Calculated properties

We ran DFT-PBEsol on a (10-10) film of PtPb (about 11 Å thick, with Bi for the outermost Pb) (remark: doubtful: the k-mesh, or the interpolation on it, may be too coarse) and found that its density of states within about 0.2 eV of the Fermi level is 0.521 states/eV per atom.